First-principles data

monoclinic OsHBr6 (C2/m, #12) by mBEEF -> theoretical band gap 0.61 eV
orthorhombic CdHg2S2Se (Cmc21, #36) by GAM -> bulk modulus 40 GPa
D019 MoIr3, (0001)-plane biaxial strain: +0.75% by r2SCAN -> strain normal to the (0001) plane -0.472 %
monoclinic BaSiP2O8 (C2/m, #12), uniaxial [010] strain of -3% by PBEsol -> energy relative to the unstrained cell 8.870 meV/atom, uniaxial stress, positive in tension -7.602 GPa